Computed values

monoclinic SnSi$_4$C$_2$Ge$_3$ in Cm, #8, (001) in-plane biaxial strain of -1% by GFN1-xTB (tight binding) -> DOS near E$_F$ (about ±0.2 eV) 0.059 states/eV per atom, E(ε) − E(0) 2.051 meV atom⁻¹, average in-plane normal stress (+ tensile, − compressive) -1.747 GPa
HfZrS4 in P-4m2 by DFT-LDA -> average volume per atom 19.4 Å³/atom